r2SCAN+D4 gives GaIn<sub>3</sub>Se<sub>2</sub>S<sub>2</sub> (Cm, No. 8) a theoretical widest gap near the Fermi level of 1.662 eV and a theoretical gap between filled and empty levels of 1.662 eV.